Simulation summary

crystal & system & method & lowest indium–carboxyl oxygen Wiberg bond order & max WBI(In–O_carboxyl) & lowest Wiberg bond order from In to the ligand's amine N & WBI_max(In–N_amine), ligand & Wiberg bond index for In–O(aqua) \\
\hline
aqueous-phase [In(C10H13N2O8)(H2O)] & capped trigonal prismatic, singlet, ligand bound by 2 amine N and 4 carboxyl O, protonated at carboxyl O; ligand, in any protonation state: ethylenediaminetetraacetate & ωB97M-V/SMD//B3LYP-D4 with no outer waters & 0.21 & 0.38 & 0.26 & 0.27 & 0.28 \\